formula, space group, case, theory, result
KAgCl3, C2/c, -, DFT-r2SCAN, energy of formation -1.22 eV/atom
Ag3GaAl2, Pmmn, "(010) surface plane, d_slab = 4.4 Å", DFT (LDA), calculated band gap 0.00 eV
MnGeSe4, P2/m, "nanosheet, 2L", TASK, net moment 0.47 μB/atom
ordered MgSnP1.5As0.5, C2, -, DFT-HSE06, calculated widest gap near the Fermi level 1.989 eV; calculated gap between filled and empty levels 1.989 eV